Calculated properties

Compound & Case & Functional & Remark & Result \\
\hline
silanol-terminated (101) alpha-cristobalite SiO$_2$ with 4.9 Q³ Si-OH sites per nm² & ordered monolayer of the silanetriol C12H12O3Si (O-H* + R-Si(OH)3 → O-Si(OH)2R* + H2O, R = biphenyl-4-yl), packing density 4.9 molecules/nm², 2 per supercell & rev-vdW-DF2 & this kind of calculation missed its lab check; the silanes aren't cross-linked; includes a rearrangement of the surface & height of the monolayer's topmost atom above that of the uncoated surface, excluding hydrogen atoms 10.1 Å \\
the reaction SiCl3N(C(CH3)(NCH3))(CH3)* → SiCl2N(C(CH3)(NCH3))(CH3)* + Cl* on Co/Si-terminated CoSi(100) & - & harmonic transition-state theory on r2SCAN+rVV10//rev-vdW-DF2 & the same calculation in rev-vdW-DF2 missed its lab check on barriers; DFT didn't follow the whole path; the slab's lower magnetic state isn't used & log10 of the reverse rate constant in s⁻¹ at 300 °C, per site at unit coverages -5.1; log10 of the reactive sticking coefficient at 300 °C 0.0 \\
conversion of the ring species cyclo[CH$_2$CH$_2$CH$_2$CHCH]* to cyclo[CH$_2$CH$_2$CHCHCH]* with release of H* onto Mo(321) & - & harmonic transition-state theory on RPBE//rev-vdW-DF2 & - & log10(k$_1$/s⁻¹), forward step, T = 200 °C 5.6; log10(k$_1$/s⁻¹), forward step, T = 300 °C 6.7; log10(k$_1$/s⁻¹), forward step, T = 400 °C 7.5; log10 of the reverse rate constant in s⁻¹ at 300 °C, per site at unit coverages 0.9; log10 of the reactive sticking coefficient at 300 °C -3.5 \\
gaseous SiF2(OSiH3) & name: difluoro(siloxo)silicon & binary-encounter-Bethe (BEB) theory on Hartree-Fock orbitals with an ωB97M-V threshold & not checked against measurements & total electron-impact ionization cross section Q$_{ion}$(10 eV) 0.0396 Å²; total electron-impact ionization cross section Q$_{ion}$(12 eV) 0.195 Å²; total electron-impact ionization cross section Q$_{ion}$(15 eV) 0.686 Å²; total electron-impact ionization cross section Q$_{ion}$(20 eV) 2.11 Å²; total electron-impact ionization cross section Q$_{ion}$(30 eV) 5.11 Å²; total electron-impact ionization cross section Q$_{ion}$(50 eV) 7.88 Å² \\